DFT (PBEsol) gives the (100) surface plane of Ga₂BaGe₂ in I4/mmm (4.5 Å thick film) a work function of 3.55 eV.

r2SCAN meta-GGA gives the (110) surface plane of CsCl-type RuV (8.4 Å thick film) a work function of 4.69 eV.

rMS-RPBEl gives the (11-20) surface plane of Al₄CuNi₂ in R-3m (6.1 Å thick film) a work function of 4.57 eV.

r2SCAN meta-GGA predicts that the (110) surface plane of ordered Ta₀.₆₂₅Nb₀.₃₇₅ in P4/mmm (7.0 Å thick film) has a work function of 4.78 eV.

MS0 gives the (100) surface plane of MoTa in C2/m (4.0 Å thick film) a work function of 4.15 eV.

MVS gives the (100) surface plane of InMg₂SrGe in I4mm (9.1 Å thick film) (remark: doubtful) a work function of 3.36 eV.

HSEsol gives the (100) surface plane of Nb₂ZrC₂ in Immm (6.4 Å thick film) a work function of 3.38 eV.

HSE06 hybrid DFT predicts that the (101) surface of KRh2P2 in I4/mmm (11.1 Å film) has a work function of 4.52 eV.

r2SCAN meta-GGA predicts that the (10-11) surface plane of Nb₃N₂ in R-3c (8.7 Å thick film) has a work function of 3.24 eV.

DFT-LDA gives the (110) surface plane of AlNiP in F-43m (11.5 Å thick film) a work function of 4.56 eV.

HSE06 hybrid DFT gives the (101) surface plane of Pt₂Rh₄Sc₂B in I4/mmm (9.2 Å thick film) a work function of 4.66 eV.

r²SCAN+SOC gives the (11-20) surface of RuB in P-6m2 (7.1 Å film) a work function of 4.27 eV.

DFT (PBEsol) gives the (100) surface plane of WRuO₅ in Pmma (7.7 Å thick film) a work function of 4.63 eV.

r²SCAN+rVV10 gives the (110) surface plane of CuNiV₂ in P4/mmm (8.8 Å thick film) a work function of 4.36 eV.

r2SCAN meta-GGA predicts that the (010) surface plane of Ga₂Ag₇Au₂ in C2/m (4.0 Å thick film) (remark: doubtful) has a work function of 4.25 eV.

r2SCAN meta-GGA gives the (110) surface plane of PdRuYLa in F-43m (9.9 Å thick film) a work function of 3.22 eV.